Within DFT-PBEsol, the band of the Si-H stretch of SiH bonded to Ge and two Si (one mode per cell) at the reacting site before the step Cl* + H* → HCl(g) (at two bonded surface atoms (Si-Cl and Ge-H)) on H/Si(110) (H-capped everywhere but the reacting site) (1.3 nm² cell) is found to have a harmonic frequency of 2093 cm-1.
The band of the Ga-F stretch of F bonded to Ga (4 modes per cell) on fluorinated β-Ga2O3(010), with 2.9 terminal F and 8.7 bridging F per nm² (1.4 nm² cell) was studied in r2SCAN+rVV10 (remark: such values missed their lab check in r2SCAN+rVV10; noisy force constants), where its intensity-weighted ⟨ν̃_harm⟩ equals 680 cm-1.
The band of the scissor of SiH2 bonded to I and N (one mode per cell) at the reacting site after the step N-H* + SiH2I2 → N-SiH2I* + HI on (0001)-oriented β-Si3N4 with 6.0 NH2 and 6.0 NH surface species per nm² (1.5 nm² cell) was studied in DFT-PBEsol (remark: such values missed their lab check in r2SCAN+rVV10; the product may have lower forms), where its harmonic frequency equals 884 cm-1.
The band of the O-H stretch of hydrogen-bonded OH bonded to two Hf (3 modes per cell) on OH-covered monoclinic HfO2(-111) (2.3 terminal OH nm⁻², 2.3 bridging OH nm⁻², 2.3 H2O nm⁻²) (1.3 nm² cell) was studied in r2SCAN+rVV10 (remark: such values missed their lab check in r2SCAN+rVV10), where its intensity-weighted ⟨ν̃_harm⟩ equals 3569 cm-1 and its harmonic wavenumber after deuteration (H → D) equals 2598 cm-1.
Within r2SCAN+rVV10, the band of the rock of CH3 bonded to N (the 2nd highest in wavenumber of 3 such; one mode per cell) at the reacting site after the step Ge-H* + SiMe3(NMe2) → Ge-NMe2* + SiHMe3 on H-terminated Ge(100)-(2×1) (one H per dimer atom) (1.3 nm² cell) (remark: the product may have lower forms) is found to have a harmonic frequency of 1149 cm-1 and a harmonic wavenumber after deuteration (H → D) of 924 cm-1.
The B_Si-Vac_N complex in sinoite (disilicon dinitride oxide) (charge 0, C1 symmetry, local vibrational mode: the 2nd highest of 2, mostly of atoms other than the defect's B, in a phonon gap) was studied in HSE06 at r2SCAN's lattice (remark: its lab check passed, but had no case like this; may lie within the host's longitudinal optical band), where its harmonic vibrational frequency equals 795 cm-1.
The band of the symmetric Si-H stretch of SiH2 bonded to I and O (one mode per cell) at the reacting site before the step O-SiH2I* + H2O → O-SiH2(OH)* + HI (earlier: SiH2I2 binds at O-H and loses I as HI) on (101)-oriented alpha-cristobalite SiO2 with 4.9 Q3 Si-OH surface sites per nm² (1.6 nm² cell) was studied in DFT-PBEsol (remark: such values missed their lab check in r2SCAN+rVV10), where its harmonic frequency equals 2186 cm-1.
The band of the As-S stretch of S bonded to As and two Ga (mixed with the symmetric Ga-S stretch of S bonded to As and two Ga; one mode per cell) on GaAs(100)-(2×2), ending in As-S pairs (1.3 nm² cell) was studied in DFT-PBEsol, where its harmonic frequency equals 304 cm-1.
Within r2SCAN+rVV10, the band of the umbrella of CH3 bonded to N (mixed with the antisymmetric deformation of CH3 bonded to N; 6 modes per cell) at the reacting site after the step N-H* + Hf(NMe2)4 → N-Hf(NMe2)3* + HNMe2 on AlN(10-10) with 1 ML NH2 atop surface Al and 1 ML H atop surface N (one per site) (0.9 nm² cell) (remark: noisy force constants; the product may have lower forms) is found to have an intensity-weighted ⟨ν̃_harm⟩ of 1433 cm-1 and a harmonic wavenumber after deuteration (H → D) of 1062 cm-1.
The C_Si-P_Si complex in 4H-silicon carbide (4H polytype, charge +1, C1 symmetry, local vibrational mode: the 2nd highest of 7, mostly of atoms other than the defect's C and P, in a phonon gap) was studied in DFT (r2SCAN) (remark: its lab check passed, but had no case like this), where its harmonic vibrational frequency equals 714 cm-1 and its harmonic vibrational wavenumber after ¹²C → ¹³C isotopic substitution of the defect's C equals 713 cm-1.
Within DFT-PBEsol, the band of the bend of OH bonded to Ga (6 modes per cell) on GaN(10-10) with 1 ML OH atop surface Ga and 1 ML H atop surface N (one per site) (1.0 nm² cell) is found to have an intensity-weighted ⟨ν̃_harm⟩ of 939 cm-1.
The F_O-H_i complex in theta-alumina (charge 0, at a 3-fold site of O, C1 symmetry, local vibrational mode: the 3rd highest of 3, a bend or wag of H across its bonds to Al and Al) was studied in HSE06 at r2SCAN's lattice, where its harmonic vibrational frequency equals 1194 cm-1.
gaseous H2S2 (name: disulfane) was studied in ωB97X-D3(BJ), where its harmonic vibrational wavenumber (mode 1 of 6, in increasing order) equals 462 cm-1, its harmonic vibrational wavenumber (mode 2 of 6, in increasing order) equals 554 cm-1, its harmonic vibrational wavenumber (mode 3 of 6, in increasing order) equals 929 cm-1, its harmonic vibrational wavenumber (mode 4 of 6, in increasing order) equals 931 cm-1, its harmonic vibrational wavenumber (mode 5 of 6, in increasing order) equals 2719 cm-1 and its harmonic vibrational wavenumber (mode 6 of 6, in increasing order) equals 2721 cm-1.
The band of the umbrella of CH3 bonded to C (3 modes per cell) at the reacting site after the step AsH2C(CH3)3(g) → AsHC(CH3)3* + H* (at two bonded surface atoms (bare Al and bare As)) on clean AlAs(110) (1.4 nm² cell) was studied in DFT-PBEsol (remark: the product may have lower forms), where its intensity-weighted ⟨ν̃_harm⟩ equals 1321 cm-1.
The band of the Ge-H stretch of GeH bonded to three Si (one mode per cell) on Si0.5Ge0.5(100), with OH on each dimer's Si and H on its Ge, on alternate sides of the row (1.2 nm² cell) was studied in DFT-PBEsol (remark: one random arrangement of the alloy), where its harmonic frequency equals 1984 cm-1.
The band of the C-C stretch of CH bonded to two C (mixed with the bend of CH bonded to two C; the highest in wavenumber of 3 such; 2 modes per cell) at the reacting site after the step aniline → NHPh* + H* (aniline dissociates at a bond to H) on adsorbate-free Cu(111) (0.9 nm² cell) was studied in DFT-PBEsol (remark: such values missed their lab check in r2SCAN+rVV10; the product may have lower forms), where its intensity-weighted ⟨ν̃_harm⟩ equals 1565 cm-1.